First-principles data

| Compound | Symmetry | System | Functional | Remark | Atomic spin population (Voronoi partitioning) [electrons] | s-projected spin magnetization within the atom's PAW sphere [electrons] | PAW-sphere p spin population of the atom [electrons] | d contribution to the site's PAW-sphere spin magnetisation [electrons] |
|---|---|---|---|---|---|---|---|---|
| orthorhombic HfO$_{2}$ | Pca2$_{1}$ | C-C pair (CO–CO), charge -1, spin 1/2, on the O site with 4 Hf at a mean 2.18 Å and the O site with 4 Hf at a mean 2.18 Å, about C1 symmetry, nucleus: Hf with 6 O at 2.05 to 2.42 Å and 1 C at 2.52 Å, 2.52 Å from the atom with the most spin | HSE06 | the electron may be partly the host's own | 0.056 | 0.002 | 0.004 | 0.040 |
| 4H-SiC | P6$_{3}$mc | Rh interstitial defect (Rh$_{i}$), 4H polytype, charge +1, spin 1, about C3v symmetry, nucleus: Si with 4 C at 1.85 to 1.88 Å, 4.0 Å from the atom with the most spin, mean of 3 alike | HSE06 | the ground state is unsure | 0.030 | 0.007 | 0.019 | 0.001 |